Simulation summary

| Compound | Symmetry | Theory | Spectral extent of optical hyperbolicity [eV] | Mean imaginary dielectric constant ε₂ due to interband transitions at wavelengths of 800 to 2500 nm |
|---|---|---|---|---|
| Hf4SbAs2P | P-6m2, no. 187 | r2SCAN | 0.00 | 39 |
| Y2Cu2Al3 | C2/m, no. 12 | r2SCAN | 0.00 | 40 |
| PrPd2Al | Pnma, no. 62 | r2SCAN | 0.00 | 38 |
| Y3Au2Al4 | C2/m, no. 12 | r2SCAN | 0.00 | 38 |
| La2AuGa7 | P4mm | r2SCAN | 0.00 | 49 |
| LaMg2Zn | Cmcm, no. 63 | r2SCAN | 0.00 | 43 |
| YCoAl11 | C2/m | r2SCAN | 0.00 | 79 |
| Zr6MnCu | I4/mmm, no. 139 | r2SCAN | 0.00 | 56 |
| Pd7SnSi2 | I4/mmm, no. 139 | r2SCAN | 0.00 | 30 |
| La2ScPd4Si3 | P-4m2 | r2SCAN | 0.00 | 33 |
| Cu5AgAl2 | Pbam, no. 55 | r2SCAN | 0.00 | 6.7 |
| Ba2AuZn3Al4 | P-4m2, no. 115 | r2SCAN | 0.00 | 26 |
| SrScPt2 | P4/mmm | r2SCAN | 0.00 | 21 |
| SrNi4As3 | P4/mmm, no. 123 | r2SCAN | 0.00 | 32 |
| Ba2Pd5In4 | Fmmm | r2SCAN | 0.00 | 41 |
| CaPtIn6 | P4/mmm, no. 123 | r2SCAN | 0.00 | 33 |
| NiRh | C2/m, no. 12 | r2SCAN | 0.00 | 66 |
| Pt2RhIn | P4/mmm, no. 123 | r2SCAN | 0.00 | 34 |
| Ca3Pd3TlPb2 | Amm2 | r2SCAN | 0.00 | 40 |
| ScMg2Au3 | P4/mmm, no. 123 | r2SCAN | 0.00 | 39 |
| Mg3Pd4Bi | R-3m | r2SCAN | 0.00 | 39 |
| RhPdIn2 | P4/mmm, no. 123 | r2SCAN | 0.00 | 18 |
| Sc4Rh3Al | P4/mmm, no. 123 | r2SCAN | 0.00 | 39 |
| La8AuZn2 | C2/m, no. 12 | r2SCAN | 0.00 | 55 |